Relaxed structures from a DFT study of Al(CH3)2 adsorbed on Al/Sc-terminated Al3Sc(111) precovered with 8.6 Cl per nm²

They can include metastable forms and reference structures, such as a clean host or a free molecule. Learned potentials proposed many of the starting structures, and made any amorphous part.

A slab (Al49C2Cl10H6Sc16), relaxed in rev-vdW-DF2 with the first 32 atoms held:
83
Lattice="11.5808 0 0 -5.7904 10.0292 0 0 0 25" pbc="T T F"
Sc 0 0 6
Al 2.895 0 6
Sc 5.79 0 6
Al 8.686 0 6
Al -1.448 2.507 6
Al 1.448 2.507 6
Al 4.343 2.507 6
Al 7.238 2.507 6
Sc -2.895 5.015 6
Al 0 5.015 6
Sc 2.895 5.015 6
Al 5.79 5.015 6
Al -4.343 7.522 6
Al -1.448 7.522 6
Al 1.448 7.522 6
Al 4.343 7.522 6
Al 1.448 0.836 8.364
Al 4.343 0.836 8.364
Al 7.238 0.836 8.364
Al 10.133 0.836 8.364
Sc 0 3.343 8.364
Al 2.895 3.343 8.364
Sc 5.79 3.343 8.364
Al 8.686 3.343 8.364
Al -1.448 5.85 8.364
Al 1.448 5.85 8.364
Al 4.343 5.85 8.364
Al 7.238 5.85 8.364
Sc -2.895 8.358 8.364
Al 0 8.358 8.364
Sc 2.895 8.358 8.364
Al 5.79 8.358 8.364
Sc 8.668 1.675 10.749
Al -1.474 4.181 10.661
Al 7.238 4.2 10.67
Al 2.921 6.639 10.744
Al -2.891 6.688 10.686
Al -4.37 9.192 10.732
Al 1.381 9.202 10.73
Al 4.364 9.225 10.736
Al 0.001 1.67 10.756
Sc 2.892 1.664 10.778
Al 5.806 1.661 10.783
Al 1.441 4.202 10.782
Al 4.328 4.187 10.783
Sc -0.001 6.669 10.75
Sc 5.811 6.697 10.76
Al -1.449 9.195 10.8
Al -1.451 2.645 12.949
Al 1.372 2.505 13.019
Al 4.382 2.579 13.035
Al 5.901 4.946 12.986
Al -1.565 7.447 12.989
Al 4.301 7.539 13.018
Al 1.497 7.596 12.995
Al 2.909 9.95 12.991
Al 7.23 2.579 13.135
Al -0.063 4.972 13.133
Sc 8.678 5.021 13.083
Al -2.906 9.93 13.057
Sc 11.556 0.013 13.24
Al -4.296 7.531 13.247
Sc 5.795 0.019 13.301
Sc 2.876 5.024 13.3
Cl 9.733 0.051 15.043
Cl 0.73 8.241 15.044
Cl 3.891 0.05 15.081
Cl 0.974 1.548 15.056
Cl 6.857 1.601 15.141
Cl 3.847 3.357 15.088
Cl 0.973 5.017 15.142
Cl 3.99 6.588 15.062
Cl -2.775 4.839 15.619
Cl 6.953 7.957 15.585
H 5.729 4.958 17.133
Al 7.877 6.366 17.072
H -1.483 7.651 17.156
C 6.34 5.481 17.884
C -2.211 7.305 17.905
H 5.687 6.198 18.405
H -2.551 8.187 18.471
H 6.668 4.733 18.623
H -1.676 6.645 18.608

A slab (Al49C2Cl10H6Sc16), relaxed in rev-vdW-DF2 with the first 32 atoms held:
83
Lattice="11.5808 0 0 -5.7904 10.0292 0 0 0 25" pbc="T T F"
Sc 0 0 6
Al 2.895 0 6
Sc 5.79 0 6
Al 8.686 0 6
Al -1.448 2.507 6
Al 1.448 2.507 6
Al 4.343 2.507 6
Al 7.238 2.507 6
Sc -2.895 5.015 6
Al 0 5.015 6
Sc 2.895 5.015 6
Al 5.79 5.015 6
Al -4.343 7.522 6
Al -1.448 7.522 6
Al 1.448 7.522 6
Al 4.343 7.522 6
Al 1.448 0.836 8.364
Al 4.343 0.836 8.364
Al 7.238 0.836 8.364
Al 10.133 0.836 8.364
Sc 0 3.343 8.364
Al 2.895 3.343 8.364
Sc 5.79 3.343 8.364
Al 8.686 3.343 8.364
Al -1.448 5.85 8.364
Al 1.448 5.85 8.364
Al 4.343 5.85 8.364
Al 7.238 5.85 8.364
Sc -2.895 8.358 8.364
Al 0 8.358 8.364
Sc 2.895 8.358 8.364
Al 5.79 8.358 8.364
Sc 8.668 1.675 10.749
Al -1.474 4.181 10.661
Al 7.237 4.2 10.67
Al 2.921 6.639 10.744
Al -2.891 6.688 10.686
Al -4.371 9.192 10.732
Al 1.38 9.202 10.729
Al 4.364 9.225 10.736
Al 0.001 1.67 10.756
Sc 2.892 1.663 10.778
Al 5.806 1.661 10.783
Al 1.442 4.201 10.782
Al 4.328 4.187 10.783
Sc -0.001 6.669 10.751
Sc 5.811 6.696 10.76
Al -1.449 9.195 10.8
Al -1.451 2.644 12.949
Al 1.372 2.505 13.019
Al 4.383 2.578 13.035
Al 5.902 4.946 12.988
Al -1.565 7.448 12.988
Al 4.3 7.539 13.019
Al 1.496 7.596 12.995
Al 2.908 9.95 12.991
Al 7.23 2.579 13.136
Al -0.062 4.972 13.132
Sc 8.679 5.021 13.082
Al -2.907 9.929 13.058
Sc 11.555 0.012 13.239
Al -4.298 7.53 13.249
Sc 5.794 0.019 13.302
Sc 2.876 5.023 13.3
Cl 9.733 0.05 15.043
Cl 0.724 8.238 15.044
Cl 3.89 0.049 15.082
Cl 0.973 1.547 15.056
Cl 6.857 1.601 15.142
Cl 3.845 3.356 15.087
Cl 0.973 5.016 15.141
Cl 3.987 6.589 15.062
Cl -2.757 4.847 15.618
Cl 6.954 7.952 15.588
H 5.727 4.908 17.081
Al 7.856 6.347 17.073
H -1.522 7.659 17.213
C 6.315 5.436 17.847
C -2.257 7.29 17.945
H 5.639 6.14 18.359
H -2.618 8.157 18.52
H 6.639 4.689 18.588
H -1.723 6.626 18.644

A slab (Al49C2Cl10H6Sc16), relaxed in rev-vdW-DF2 with the first 32 atoms held:
83
Lattice="11.5808 0 0 -5.7904 10.0292 0 0 0 25" pbc="T T F"
Sc 0 0 6
Al 2.895 0 6
Sc 5.79 0 6
Al 8.686 0 6
Al -1.448 2.507 6
Al 1.448 2.507 6
Al 4.343 2.507 6
Al 7.238 2.507 6
Sc -2.895 5.015 6
Al 0 5.015 6
Sc 2.895 5.015 6
Al 5.79 5.015 6
Al -4.343 7.522 6
Al -1.448 7.522 6
Al 1.448 7.522 6
Al 4.343 7.522 6
Al 1.448 0.836 8.364
Al 4.343 0.836 8.364
Al 7.238 0.836 8.364
Al 10.133 0.836 8.364
Sc 0 3.343 8.364
Al 2.895 3.343 8.364
Sc 5.79 3.343 8.364
Al 8.686 3.343 8.364
Al -1.448 5.85 8.364
Al 1.448 5.85 8.364
Al 4.343 5.85 8.364
Al 7.238 5.85 8.364
Sc -2.895 8.358 8.364
Al 0 8.358 8.364
Sc 2.895 8.358 8.364
Al 5.79 8.358 8.364
Al 0.026 1.643 10.749
Sc 2.883 1.656 10.718
Al -1.484 4.184 10.711
Al 1.48 4.207 10.733
Al 4.349 4.169 10.735
Al 7.224 4.192 10.716
Al -2.898 6.658 10.738
Sc -0.004 6.693 10.75
Al 2.907 6.655 10.708
Al -4.404 9.179 10.741
Al -1.423 9.246 10.726
Al 1.398 9.224 10.74
Al 4.356 9.241 10.741
Al 5.789 1.687 10.751
Sc 8.684 1.686 10.782
Sc 5.768 6.682 10.765
Al 1.467 2.523 13.041
Al -1.378 2.594 12.996
Al 4.315 2.631 12.989
Al 0.066 4.946 12.967
Al -1.532 7.546 12.964
Al 4.243 7.541 12.995
Al 1.475 7.627 12.99
Al -2.885 9.948 12.977
Al 2.912 9.993 13.017
Al 7.169 2.551 13.06
Al 5.862 4.943 13.075
Al 7.225 7.526 13.055
Sc -2.881 5.02 13.188
Sc 2.923 5.045 13.206
Sc -0.001 0.001 13.282
Sc 5.757 0.07 13.28
Cl 3.851 0.19 15.039
Cl 9.478 3.396 15.032
Cl 1.085 5.039 15.025
Cl -1.953 6.61 15.01
Cl 0.848 8.404 15.049
Cl 9.64 0.036 15.081
Cl 0.936 1.669 15.078
Cl 3.988 6.508 15.091
Cl 6.71 8.344 15.105
Cl 6.693 1.787 15.299
Al 5.545 3.929 15.727
H 3.128 2.845 16.069
H 7.509 5.618 16.311
C 3.906 3.356 16.645
C 6.827 4.935 16.828
H 3.455 4.238 17.129
H 4.233 2.664 17.442
H 7.432 4.221 17.411
H 6.227 5.533 17.535

A slab (Al49C2Cl10H6Sc16), relaxed in rev-vdW-DF2 with the first 32 atoms held:
83
Lattice="11.5808 0 0 -5.7904 10.0292 0 0 0 25" pbc="T T F"
Sc 0 0 6
Al 2.895 0 6
Sc 5.79 0 6
Al 8.686 0 6
Al -1.448 2.507 6
Al 1.448 2.507 6
Al 4.343 2.507 6
Al 7.238 2.507 6
Sc -2.895 5.015 6
Al 0 5.015 6
Sc 2.895 5.015 6
Al 5.79 5.015 6
Al -4.343 7.522 6
Al -1.448 7.522 6
Al 1.448 7.522 6
Al 4.343 7.522 6
Al 1.448 0.836 8.364
Al 4.343 0.836 8.364
Al 7.238 0.836 8.364
Al 10.133 0.836 8.364
Sc 0 3.343 8.364
Al 2.895 3.343 8.364
Sc 5.79 3.343 8.364
Al 8.686 3.343 8.364
Al -1.448 5.85 8.364
Al 1.448 5.85 8.364
Al 4.343 5.85 8.364
Al 7.238 5.85 8.364
Sc -2.895 8.358 8.364
Al 0 8.358 8.364
Sc 2.895 8.358 8.364
Al 5.79 8.358 8.364
Sc 2.925 1.666 10.716
Sc 8.701 1.669 10.747
Al -1.492 4.194 10.696
Al 4.293 4.191 10.736
Al 7.257 4.207 10.741
Al -2.892 6.699 10.741
Al -4.383 9.242 10.708
Al 1.412 9.18 10.743
Al 4.376 9.224 10.676
Al 5.834 1.636 10.752
Al 0 1.671 10.757
Al 1.453 4.175 10.79
Sc -0.018 6.662 10.795
Al 2.906 6.676 10.785
Sc 5.778 6.695 10.77
Al -1.436 9.221 10.751
Al -4.318 7.678 12.937
Al 2.939 9.907 12.892
Al 1.39 2.433 12.96
Al 4.418 2.557 12.998
Al 5.811 4.925 13
Al -1.531 7.575 13.035
Al 1.451 7.566 13.037
Al 7.252 2.528 13.052
Al -1.462 2.598 13.136
Al -0.019 4.871 13.104
Al 4.287 7.584 13.096
Al -2.924 10.019 13.138
Sc -2.927 5.071 13.212
Sc 5.82 0.015 13.296
Sc 11.544 0.039 13.32
Sc 2.885 4.999 13.303
Cl 10.334 1.479 15.142
Cl 6.859 1.597 15.1
Cl 3.68 3.231 15.05
Cl 0.985 5.002 15.135
Cl 6.857 5.066 15.052
Cl -1.897 6.523 15.061
Cl 3.919 6.585 15.104
Cl 0.921 8.38 15.095
Cl 3.77 0.006 15.414
Cl 6.356 8.806 15.606
H 1.26 2.177 16.655
Al -3.724 9.777 17.048
C 1.508 1.553 17.525
H -2.877 7.435 17.708
H 2.311 2.063 18.082
H 0.62 1.524 18.177
C -3.08 8.376 18.24
H -2.15 8.684 18.744
H -3.824 8.164 19.025

A slab (Al49C2Cl10H6Sc16), relaxed in rev-vdW-DF2 with the first 32 atoms held:
83
Lattice="11.5808 0 0 -5.7904 10.0292 0 0 0 25" pbc="T T F"
Sc 0 0 6
Al 2.895 0 6
Sc 5.79 0 6
Al 8.686 0 6
Al -1.448 2.507 6
Al 1.448 2.507 6
Al 4.343 2.507 6
Al 7.238 2.507 6
Sc -2.895 5.015 6
Al 0 5.015 6
Sc 2.895 5.015 6
Al 5.79 5.015 6
Al -4.343 7.522 6
Al -1.448 7.522 6
Al 1.448 7.522 6
Al 4.343 7.522 6
Al 1.448 0.836 8.364
Al 4.343 0.836 8.364
Al 7.238 0.836 8.364
Al 10.133 0.836 8.364
Sc 0 3.343 8.364
Al 2.895 3.343 8.364
Sc 5.79 3.343 8.364
Al 8.686 3.343 8.364
Al -1.448 5.85 8.364
Al 1.448 5.85 8.364
Al 4.343 5.85 8.364
Al 7.238 5.85 8.364
Sc -2.895 8.358 8.364
Al 0 8.358 8.364
Sc 2.895 8.358 8.364
Al 5.79 8.358 8.364
Al 5.798 1.624 10.731
Al 1.451 4.229 10.707
Al 4.312 4.177 10.716
Al 7.274 4.204 10.729
Al -2.867 6.636 10.687
Sc 0.007 6.707 10.675
Al 2.914 6.667 10.732
Al 1.392 9.2 10.713
Al 0.011 1.647 10.762
Sc 2.875 1.692 10.775
Sc 8.678 1.665 10.769
Al -1.431 4.191 10.785
Sc 5.803 6.681 10.774
Al -4.374 9.195 10.763
Al -1.454 9.208 10.757
Al 4.365 9.228 10.756
Al 7.133 2.47 12.989
Al -1.432 2.574 13.021
Al 4.371 2.558 12.978
Al 5.846 4.931 12.973
Al -1.535 7.433 12.954
Al 1.446 7.531 13.011
Al 4.269 7.519 12.996
Al 2.884 9.924 13.018
Al -2.88 9.982 13.005
Al 1.331 2.596 13.061
Al 0.046 5.064 13.068
Al -4.252 7.563 13.066
Sc -2.869 5.002 13.24
Sc 2.899 5.029 13.186
Sc 11.566 0.013 13.284
Sc -0.046 9.951 13.281
Cl 3.737 3.392 15.013
Cl 6.834 5.122 15.033
Cl 3.736 6.606 15.039
Cl 3.848 0 15.067
Cl 9.632 0.066 15.069
Cl 0.967 1.641 15.092
Cl 6.74 1.561 15.05
Cl 9.579 3.402 15.118
Cl 6.607 8.354 15.075
Cl 0.716 8.09 15.25
Al -0.532 5.984 15.695
H 1.693 4.63 16.235
H -2.749 7.359 16.194
C -2.072 6.668 16.707
C 0.801 4.995 16.754
H -2.666 5.833 17.111
H 0.306 4.128 17.22
H 1.131 5.673 17.56
H -1.631 7.209 17.564

A slab (Al48Cl10Sc16), relaxed in rev-vdW-DF2 with the first 32 atoms held:
74
Lattice="11.5808 0 0 -5.7904 10.0292 0 0 0 25" pbc="T T F"
Sc 0 0 6
Al 2.895 0 6
Sc 5.79 0 6
Al 8.686 0 6
Al -1.448 2.507 6
Al 1.448 2.507 6
Al 4.343 2.507 6
Al 7.238 2.507 6
Sc -2.895 5.015 6
Al 0 5.015 6
Sc 2.895 5.015 6
Al 5.79 5.015 6
Al -4.343 7.522 6
Al -1.448 7.522 6
Al 1.448 7.522 6
Al 4.343 7.522 6
Al 1.448 0.836 8.364
Al 4.343 0.836 8.364
Al 7.238 0.836 8.364
Al 10.133 0.836 8.364
Sc 0 3.343 8.364
Al 2.895 3.343 8.364
Sc 5.79 3.343 8.364
Al 8.686 3.343 8.364
Al -1.448 5.85 8.364
Al 1.448 5.85 8.364
Al 4.343 5.85 8.364
Al 7.238 5.85 8.364
Sc -2.895 8.358 8.364
Al 0 8.358 8.364
Sc 2.895 8.358 8.364
Al 5.79 8.358 8.364
Al -1.477 4.18 10.661
Al 7.245 4.205 10.666
Al 2.913 6.636 10.735
Al -2.88 6.662 10.664
Sc 5.804 6.7 10.75
Al 1.392 9.203 10.732
Al 4.374 9.238 10.739
Al 0.003 1.646 10.769
Sc 2.894 1.675 10.77
Al 5.811 1.668 10.778
Sc 8.665 1.682 10.754
Al 1.441 4.2 10.781
Al 4.322 4.192 10.772
Sc 0.001 6.668 10.752
Al -4.36 9.182 10.778
Al -1.427 9.209 10.774
Al -1.438 2.625 12.947
Al -1.553 7.477 12.947
Al 1.354 2.507 13.022
Al 4.382 2.588 13.025
Al 5.878 4.954 12.953
Al 4.253 7.531 12.989
Al 1.489 7.598 12.996
Al -2.855 9.962 13.025
Al 2.921 9.96 12.999
Al 7.21 2.583 13.108
Al -0.057 4.967 13.118
Al -4.269 7.511 13.112
Sc 8.681 5.019 13.153
Sc 5.801 0.026 13.291
Sc 2.863 5.02 13.289
Sc 5.799 10.008 13.289
Cl 9.674 0.186 15.039
Cl 4.018 6.565 15.032
Cl 0.77 8.284 15.04
Cl 3.876 0.027 15.069
Cl 0.972 1.64 15.067
Cl 6.797 1.65 15.116
Cl 3.818 3.35 15.067
Cl 0.966 5.066 15.122
Cl 6.705 8.333 15.118
Cl -2.869 4.996 15.479
